DFT results

* ZrIrGa (#189): r2SCAN average QTAIM atomic volume of Zr 13.2 Å3, average QTAIM atomic volume of Ir 23.6 Å3, average QTAIM atomic volume of Ga 14.7 Å3